formula; symmetry; method; calculated energy band gap [eV]
CdCo2P2; I4/mmm; vdW-DF3-opt1; 0.00